optB88-vdW//rev-vdW-DF2 gives CCCCC adsorbed on RhAl(110) exposing both Al and Rh atoms (remark: the same calculation in rev-vdW-DF2 missed its lab check) a formation energy relative to CH₄(g) and H₂(g) of 9.83 eV.
HISS predicts that a near-interface O vacancy in SiO₂/4H-SiC(11-20) (4.0 Å into the amorphous SiO2 from interface 2, at a site bonded to 2 Si, Fermi level at the VBM of 4H-SiC, against O2 molecules) (remark: one site in one model; not checked against measurements) has a formation energy of the 0 charge state of 6.09 eV.
rev-vdW-DF2 gives the Ir(111) surface with adsorbed Ir(cyclo[CCHCHCHCH])(CO)₂ (remark: this method missed its lab check) a formation energy (reference phases: Ir(s), CH₄(g), H₂O(g), H₂(g)) of 6.94 eV.
r2SCAN+rVV10//rev-vdW-DF2 gives adsorbed SiI on tetragonal MoSi₂(112) (Si termination, Si precoverage 7.3 nm⁻²) (1.24 nm² cell) (remark: the same calculation in rev-vdW-DF2 missed its lab check on clean surfaces; the surface itself rearranges; the layer rearranges into a lower form than its reference; an adsorbed state may be short-lived; the search may have missed a lower arrangement of the layer) an E_form (ref. SiH₄(g), HI(g), H₂(g)) of -0.81 eV and an adsorption energy penalty vs. the clean surface (positive = weaker binding) of 0.43 eV.
r2SCAN+rVV10//rev-vdW-DF2 gives adsorbed CH₃N(CH)NH on Pt(111) (remark: the same calculation in rev-vdW-DF2 missed its lab check) an E_form (ref. CH₄(g), NH₃(g), H₂(g)) of 3.14 eV.
RPBE//rev-vdW-DF2 gives atomic H adsorbed on Ru(0001) precovered with 2.0 tmm per nm² (1.02 nm² cell, tmm: trimethylenemethane) (remark: the same calculation in rev-vdW-DF2 missed its lab check on clean surfaces) an E_form (ref. H₂(g)) of -0.46 eV and an adsorption energy penalty vs. the clean surface (positive = weaker binding) of 0.01 eV.
HISS gives interstitial F in amorphous Ga-Zn oxide (Ga:Zn = 2:1) (at a site where it rests at charge -1 as a fluoride ion, with F bonded to Zn at 1.97 Å, Zn at 2.01 Å, Fermi level at the conduction band minimum, against ½F2) (remark: a learned potential made the glass; not checked against measurements; one site in one model) an energy required to form the defect in charge state -1 of -4.46 eV.
r2SCAN+rVV10//rev-vdW-DF2 predicts that Ti(N(CH3)2)2 adsorbed on N/Ti-terminated TiN(100) (remark: the same calculation in rev-vdW-DF2 missed its lab check) has a formation energy (reference phases: Ti(s), CH₄(g), NH₃(g), H₂(g)) of 1.90 eV.